Calculations on a two-dimensional structure of ordered W0.5Mo0.5S2 (in the unit cell of WMoSe4) with PBEsol yield a lowest optical phonon at the zone centre (negative if imaginary) of 133.0 cm⁻¹.